{"compound": "B4Ti3Zn", "space_group": "P-6m2", "method": "DFT-r2SCAN", "V/N [Å³ per atom]": 10.7}
{"compound": "Ga2MgN4Sn", "space_group": "I-42m", "method": "r2SCAN+rVV10", "V/N [Å³ per atom]": 12.5}